First-principles data

[HSEsol] RbLiHgCl4 in I-4: theoretical least direct gap = 4.58 eV, density = 3.44 g/cm³, energy above competing phases = 25 meV/atom